Computed values

Within Boltzmann equation in r2SCAN, Zn$_{2}$CdS$_{3}$ (Cmc2$_{1}$) (temperature: 300) is found to have a mean lattice thermal conductivity in r2SCAN at 300 K of 11.4 W/(m K), a lattice thermal conductivity in its worst direction at 300 K by the Boltzmann equation in r2SCAN of 11.24 W/(m K), a ratio of the best direction's lattice thermal conductivity to the worst's at 300 K by the Boltzmann equation in r2SCAN of 1.05, a mean width of the phonons, as a share of their frequency, at 300 K by the Boltzmann equation in r2SCAN of 1.30 % and a share of the lattice thermal conductivity that is tunnelling between modes at 300 K by the Boltzmann equation in r2SCAN of 1.00 %.
Sr3Nb4O12 (Im-3) was studied in HSE06 hybrid DFT, where its calculated band gap equals 0.00 eV.
Zr$_{4}$SiC$_{3}$ (P6$_{3}$/mmc) was studied in isotropic Eliashberg theory in r2SCAN, where its superconducting temperature by isotropic Eliashberg theory equals 1.2 K.
Al$_{5}$Pt$_{3}$Sc$_{2}$ (Cmc2$_{1}$) was studied in r2SCAN meta-GGA, where its calculated band gap equals 0.00 eV.
Within r2SCAN meta-GGA, SnZnCu$_{2}$Te$_{2}$Se$_{2}$ (C2) is found to have an energy of formation of -0.36 eV per atom.
Within r2SCAN meta-GGA, BeAl2S4 (I-42m) is found to have an energy of formation of -1.25 eV per atom.
Within r2SCAN meta-GGA, FeRe$_{3}$ (P6$_{3}$/mmc) is found to have an energy of formation of 0.07 eV per atom.
GeS$_{2}$ (I$\bar{4}$2d) was studied in r2SCAN meta-GGA, where its calculated least direct gap equals 3.14 eV.
Within r2SCAN meta-GGA, ZnTi$_{3}$B$_{4}$ (P$\bar{6}$m2) is found to have a volume of 10.7 Å³ per atom.
GaSiO$_{3}$ (I4$_{1}$/a) was studied in r2SCANh, where its static permittivity equals 6.3.
BiSb$_{2}$Te$_{3}$ (P$\bar{3}$m1) was studied in HSE06 hybrid DFT, where its energy of formation equals -0.15 eV per atom.
Within r2SCAN meta-GGA, CdK$_{4}$As$_{2}$ (R$\bar{3}$m) is found to have a net moment of 0.00 μB per atom.